DFT results

LaYIrO5 (Cm, No. 8) by r2SCAN => volume 13.6 Å^3/atom
AcCoO3 (Pm-3m, No. 221) by r2SCAN+U => volume 12.1 Å^3/atom
(CH3Cl)2(Cl2) (C2/m, No. 12) by rev-vdW-DF2 => volume 15.8 Å^3/atom
tellurium diiodide (I4_1/amd, No. 141) by r2SCAN+rVV10 => volume 47.9 Å^3/atom